DFT results

Fr2Zn2Te3 in C2/m, (010) surface, 8.9 Å film by mBEEF (remark: doubtful: the cells may differ in a second way, such as a distortion that only some of them made, so their differences needn't come from the stated change) → calculated band-gap energy 2.20 eV
Nb2CrRu in P4/mmm by PBEsol → E_f -0.17 eV atom⁻¹
HfGeN2O in Cm by HSE06 → lattice constant a 3.227 Å, unit cell dimension b 5.391 Å, lattice parameter c 5.902 Å
Mn-Fe-Pt-Ni compound Mn4FePtNi4 in P4mm, (110) slab, t_film = 8.2 Å by PBEsol → DOS near EF (about ±0.2 eV) 0.826 states/eV per atom, spin polarisation near the Fermi level -13.83 %, maximum local spin moment 3.675 μ_B
cesium silver iridium chloride Cs2AgIrCl6 in Fm-3m, (110) slab, t_film = 7.1 Å by optB88-vdW → conduction band minimum below the vacuum level 4.88 eV
Fe-Co-Pt-Ni compound Fe6CoPtNi4 in Cm by r²SCAN+rVV10 → DOS near EF (about ±0.4 eV) 0.740 states/eV per atom, spin polarisation near the Fermi level -64.06 %, maximum local spin moment 3.032 μ_B
Fe-Pd-Sn compound FePd9Sn2 in P4/mmm, point defect Pd_Sn⁰, 24-atom supercell, elemental reference states by MACE-MPA-0 (machine-learned potential) → formation energy E_f 1.91 eV
W-Ru-Co compound W2Ru3Co3 in P-6m2, point defect v_W⁰ (site 1 of 2), 24-atom supercell, elemental reference states by r2SCAN → formation energy E_f 2.55 eV
Se4TeO in C2 by r²SCAN+rVV10 → reflectance R at λ = 589 nm 37.85 %, extinction coefficient at 589 nm 0.845, refractive index at 193 nm 1.565, extinction coefficient at 193 nm 1.108
lead dioxide in Pnma, point defect S_O (4-fold site), 12.5% S doping by r2SCAN → lattice constant a 9.697 Å, unit cell dimension b 3.495 Å, lattice parameter c 5.665 Å, average bond length at the dopant site (4 nearest neighbors) 2.743 Å, volume change per atom 18.66 %
barium strontium lead sulfide BaSrPbS4 in P21/m by PET-OMat-S (machine-learned potential) → E_f -1.20 eV atom⁻¹
two-layer pseudowollastonite (calcium metasilicate), point defect Y_Ca (site 2 of 2), 1/6 substitution by HSE06 → calculated max. energy gap near EF 6.126 eV, calculated ε(lowest unoccupied) − ε(highest occupied) 0.000 eV
Mg-Zn compound Mg4Zn3 in R-3, point defect v_Mg⁰ (next to 2 Mg and 6 Zn), supercell of 28 atoms, under zinc-rich conditions by PET-OMAD-S (machine-learned potential) → formation energy E_f 0.23 eV
Zr-Ta-Co compound ZrTaCo4 in F-43m by WC → net spin moment 0.21 Bohr magnetons per atom
platinum telluride PtTe in R-3m by vdW-DF-cx → DOS near EF (about ±0.4 eV) 0.467 states/eV per atom
Cu2HgGeSe2Te2 in Fmm2 by PBEsol → Debye temperature from elastic constants 205.2 K